Simulation summary

crystal  case  theory  remark  result
neutral Cu atom interacting with a neutral Nb atom in vacuum  lowest electronic state found, interaction energy divided by the bare nuclear Coulomb repulsion  scalar-relativistic r2SCAN  not checked against measurements  Coulomb screening function at an internuclear distance of 1.3 Å 0.00208; Coulomb screening function at an internuclear distance of 1.4 Å 0.00136; Coulomb screening function at an internuclear distance of 1.5 Å 0.000877; Coulomb screening function at an internuclear distance of 1.6 Å 0.000538; Coulomb screening function at an internuclear distance of 1.8 Å 0.000130; Coulomb screening function at an internuclear distance of 2 Å -0.000102
a bilayer of H-MoSTe (Te-Mo-S from the bottom) on WSe2 with its upper layer shifted 1/6 of the cell's long diagonal from AbA AbA stacking  sites lettered from the bottom, anions in capitals, strained to a common lattice, AbA BcB is at 1/3  r2SCAN+rVV10  not checked against measurements  total energy referenced to the AbA BcB-stacked structure 37.62 meV per unit cell; distance from the top atomic plane of the lower layer to the bottom atomic plane of the upper layer 3.822 Å; potential step (top vacuum minus bottom vacuum) -1468.3 mV